DFT results

r2SCAN with HSE06 band edges gives a F-on-O substitution in scheelite-type potassium pertechnetate an emission width at 300 K (hole capture at charge 0) of 0.61 eV.
r2SCAN+rVV10 with HSE06 band edges predicts that a Cd antisite on the Zn site in Cd<sub>4</sub>ZnTe<sub>5</sub> (R3m) (under the most favorable growth conditions for the defect) (remark: Its formation energy is below zero at every Fermi level, so either the crystal takes up this defect in bulk, or a competing phase that would limit it isn't listed) has a formation energy with Fermi level at valence band top (charge 0) of -0.20 eV.
r2SCAN meta-GGA predicts that the Ca<sub>3</sub>Ga<sub>4</sub>Ge<sub>2</sub>(201) surface (C2/m) (terminated by half a plane of Ca, with Ga beneath) has a work function of 3.2 eV.
r2SCAN with HSE06 band edges predicts that a Ga vacancy in alpha-gallium oxide has a transition level above valence band (-2/-3) of 2.41 eV and a transition level below conduction band (-2/-3) of 2.21 eV.
r2SCAN with HSE06 band edges gives a N-on-O substitution in Bi<sub>4</sub>O<sub>7</sub> (P-1) (atomic position 2i: 0.11, 0.91, 0.77) a transition level above valence band (+3/+2) of 0.56 eV and a transition level below conduction band (+3/+2) of 1.63 eV.
r2SCAN meta-GGA gives the K<sub>3</sub>CaHP<sub>2</sub>O<sub>8</sub>(100) surface (C2/m) (O-terminated, with K beneath) a surface energy of 0.8 J/m².
HSE06 hybrid DFT gives the HgCd<sub>3</sub>Te<sub>4</sub>(110) surface (I-42m) (Cd<sub>2</sub>Te<sub>2</sub>-terminated, with HgCdTe<sub>2</sub> beneath, from the bulk band edges) an electron affinity of 4.4 eV.
r2SCAN with HSE06 band edges predicts that Sb vacancy in ZrRhSb (F-43m) has a unpaired electrons (charge +1) of 0.00, a unpaired electrons (charge 0) of 1, a unpaired electrons (charge -2) of 3 and a unpaired electrons (charge -3) of 2.